A Sc-for-Zr substitution (ScZr) in C6MoSi4Zr (Pmm2) (1 out of 4) was studied in DFT-r2SCAN, where its ΔE_sub equals -0.19 eV.
Si substituting for Ga (site 1 of 2) in AgAuGa2Se4 (I-4) (1 in 10) was studied in SG4, where its ΔE_sub equals 1.42 eV.